DFT results

formula, system, functional, remark, QCC C_Q for In-115 [MHz], asymmetry parameter η of the electric field gradient tensor
amorphous InGaZnO4 of low density (5.53 g/cm³), "In atom (bonded to 4 O; 2.92 Å from the defect) at an O vacancy (charge 0; the missing O was bonded to 3 In and 1 Zn; nearest metals In at 1.7 Å, Zn at 2.0 Å, In at 2.5 Å, In at 2.9 Å and In at 2.9 Å)", DFT (r2SCAN), "such values missed their lab check, which had only other elements; a learned potential made the glass", 175, 0.15